## gaseous Hf(O)H⁺, triplet, rearranged, cation of: hydridooxohafnium
PBE0-D3(BJ)//ωB97X-D3(BJ) results
electronic energy of the singlet relative to the triplet: 0.24 eV

## GaN in F-43m, twin lamella three spacings thick on (111), both faces together, repeated every 55 Å
r²SCAN results
remark: not checked against measurements
computed band gap without the fault: 2.183 eV

## wz-AlN with Hf and compensating vacancies on 18.8% and 6.25% of the cation lattice sites, respectively, fully relaxed, single Al36Hf9N48 SQS
r²SCAN results
longitudinal sound speed along c at open circuit: 7.53 km/s

## single In atom on freestanding 1T-TiS2 monolayer with one S vacancy in the top S layer
rev-vdW-DF2 on r²SCAN+rVV10 geometries results
remark: not checked against measurements; a trap on the path costs more to leave
barrier to pass through the sheet from where it lands (from above): 2.57 eV
barrier to pass through the sheet from where it lands (from below): 2.83 eV